crystal, space group, case, functional, remark, base-10 logarithm of the permeability in atoms per meter per second at 100 °C, base-10 logarithm of the permeability in atoms per meter per second at 400 °C, base-10 logarithm of the permeability in atoms per meter per second at 800 °C
NW, "Pm-3m, no. 221", "F hopping between interstitial positions, at rest F takes a site of N and pushes that atom out, under 1 bar each of HF and H2, as if the solution stayed dilute and no compound formed", PBEsol + harmonic transition-state theory on rescaled r2SCAN geometries and vibrations, "not checked against measurements; the lowest interstitial has a host atom off its site, which may take a high barrier to reach; in the undisturbed crystal it would dissolve less, bind to vacancies much more strongly and perhaps move faster; a lower path may have been missed; reaching this path from the most stable site may cost more", -69.5, -30.7, -12.7
AlCo, "Pm-3m, no. 221", "S hopping between interstitial positions, S₂ pressure of 1 bar, dilute limit assumed, compound phases excluded", r2SCAN+rVV10 + harmonic transition-state theory on rescaled r2SCAN geometries and vibrations, "not checked against measurements; run without spin, though r2SCAN would give the crystal moments; the small cell strains the interstitial, raising its energy; the small cell strains the saddle, raising its energy", -62.2, -26.7, -10.2
RuAl, Pm-3m, "S migration by the interstitial mechanism, under 1 bar of S2, as if the solution stayed dilute and no compound formed", r2SCAN + harmonic transition-state theory, not checked against measurements, -27.5, -7.3, 2.2
NTa₂, "P-31m, no. 162", "H hopping between interstitial positions, tunnelling ignored, direction of most rapid transport, along the (001) planes, exposed to 1 bar of H₂ gas, dilute limit assumed, formation of compounds disregarded", RPBE + harmonic transition-state theory on rescaled r2SCAN geometries and vibrations, not checked against measurements; reaching this path from the most stable site may cost more, 6.3, 11.9, 14.4